Simulation summary

formula	space group	case	theory	nearest-neighbour Br–O distance, charge state +7 [angstrom]	displacement of Br from the lattice site in charge state +7 [angstrom]	nearest-neighbour Br–Nb distance, charge state +1 [angstrom]	displacement of Br from the lattice site in charge state +1 [angstrom]	nearest-neighbour Br–Nb distance, charge state 0 [angstrom]	displacement of Br from the lattice site in charge state 0 [angstrom]
B-Nb2O5	C2/c, No. 15	Br-for-O substitution, 4e Wyckoff site, 2 Nb neighbours, mean distance 1.93 Å	DD-RSH-CAM	1.65	2.23	2.54	0.63	2.51	0.68